First-principles data

crystal	space group	system	method	smallest ħω of the three localized P modes in a rigid host lattice [meV]	intermediate ħω of the three localized P modes in a rigid host lattice [meV]	ħω_max of the three P modes (fixed host) [meV]
MoN (molybdenum mononitride)	Pnma, no. 62	phosphorus trapped by the molybdenum vacancy, P adjacent to 3 N	r²SCAN	38	41	53
Mo3Si (trimolybdenum silicide)	Pm-3n, no. 223	interstitial phosphorus (P_i), additional low-energy P_i geometry, neighbours Si ×1 and Mo ×5, nearest pristine-lattice Si site at 1.42 Å	r²SCAN	35	51	68